Simulation summary

cubic boron nitride [F-43m, #216], lattice N atom given an initial recoil energy, 184-atom simulation box at 0 K, 4 bonded B neighbours, knock-on along [-0.2 -1 -0.57] at 29° to the direction towards one of them, B atom 1.4 Å forward along the recoil axis and 0.8 Å off it; PBEsol molecular dynamics (remark: not checked against measurements); E_d (any lasting lattice damage) 31.1 eV